Simulation summary

At the r2SCAN+rVV10 level, a neutral iron vacancy defect (site 1 of 3) in Fe5Ga3 (Cmmm) (32-atom simulation cell) shows a mean density of states in a window of roughly ±0.4 eV centred on EF of 0.496 states/eV per atom, a spin polarisation of the electronic states near the Fermi level of -34.14 %, a net spin magnetic moment per cell of 49.1 μ_B and a max. atomic spin moment ms of 2.812 μ_B. According to r²SCAN, palladium incorporated on the silicon sublattice in CoNiSi (Pnma) (1-in-8 replacement) has a mean density of states in a window of roughly ±0.4 eV centred on EF of 0.541 states/eV per atom, a spin polarisation of the electronic states near the Fermi level of -33.10 %, a net spin magnetic moment per cell of 10.03 μ_B and a max. atomic spin moment ms of 1.343 μ_B. According to HISS, MnAg4Au4Cu2 (Cm) has a mean density of states in a window of roughly ±0.4 eV centred on EF of 0.221 states/eV per atom, a spin polarisation of the electronic states near the Fermi level of -4.59 % and a max. atomic spin moment ms of 4.598 μ_B. According to OFR2, Zr3InC (Pm-3m) has a mean density of states in a window of roughly ±0.4 eV centred on EF of 0.544 states/eV per atom. According to MS0, Ba5Ga2Al3Sn (P-6m2) has a mean density of states in a window of roughly ±0.4 eV centred on EF of 0.425 states/eV per atom. At the PBEsol level, Pd3PtTe6 (Cm) shows a mean density of states in a window of roughly ±0.4 eV centred on EF of 0.423 states/eV per atom and an excess enthalpy over a mechanical mixture of R-3m Pt2Te3 and R-3m Pd2Te3 of 11.49 meV atom⁻¹. According to r²SCAN, Y4ScSe7 (Cm) has a mean density of states in a window of roughly ±0.4 eV centred on EF of 0.221 states/eV per atom. At the r2SCAN+D3(BJ) level, a neutral selenium-on-sulfur antisite defect (site 2 of 5) in TiMo3S5Se3 (Cm) (24-atom simulation cell) shows a mean density of states in a window of roughly ±0.4 eV centred on EF of 0.273 states/eV per atom. At the PBEsol level, lead incorporated on the molybdenum sublattice in MoNi5 (F-43m) (1-in-4 replacement) shows a mean density of states in a window of roughly ±0.4 eV centred on EF of 1.139 states/eV per atom. According to AM05, NiSnSb (Pmn21) has a mean density of states in a window of roughly ±0.4 eV centred on EF of 0.388 states/eV per atom. According to PBEsol, cadmium incorporated on the aluminum sublattice in FeGa4Al (I4/mcm) (1-in-4 replacement) has a mean density of states in a window of roughly ±0.4 eV centred on EF of 0.598 states/eV per atom, a spin polarisation of the electronic states near the Fermi level of -17.92 %, a net spin magnetic moment per cell of 2.21 μ_B and a max. atomic spin moment ms of 0.758 μ_B. At the PBEsol level, Mg5InY8Ga2 (I4mm) (far configuration) shows a mean density of states in a window of roughly ±0.4 eV centred on EF of 0.824 states/eV per atom and a pair interaction energy E_int (negative values indicate attraction) of 0.033 eV. At the PBEsol level, silicon incorporated on the titanium sublattice in Ti3Ni4 (R-3) (1-in-12 replacement) shows a mean density of states in a window of roughly ±0.4 eV centred on EF of 0.842 states/eV per atom. At the r²SCAN level, iron incorporated on the tantalum sublattice (site 1 of 2) in 6R-TaS2 (1-in-8 replacement) shows a mean density of states in a window of roughly ±0.4 eV centred on EF of 0.400 states/eV per atom. At the SCAN+rVV10 level, Fe3As (Pm-3n) shows a mean density of states in a window of roughly ±0.4 eV centred on EF of 0.517 states/eV per atom, a spin polarisation of the electronic states near the Fermi level of -48.13 % and a max. atomic spin moment ms of 2.559 μ_B. At the LDA level, cubic perovskite BaOsO3 shows a mean density of states in a window of roughly ±0.4 eV centred on EF of 0.640 states/eV per atom and a max. atomic spin moment ms of 0.000 μ_B.